PBEsol run on In4PAs3 in R3m, +1.5% biaxial strain parallel to (0001) finished: perpendicular strain ε_⊥ along the (0001) normal = -0.921 %
vdW-DF-C09 run on indium suboxide (In2O) in Pn-3m finished: DOS within ~0.2 eV of E_F = 0.562 states/eV per atom, C11 = 61.45 GPa, C12 = 42.75 GPa, C44 = -12.29 GPa
PBE run on FeSe, sheet (remark: doubtful; without LO-TO splitting) finished: highest optical phonon frequency at Γ = 330 1/cm
PBE run on MgZnSSe in R3m finished: heat of formation = -1.05 eV atom⁻¹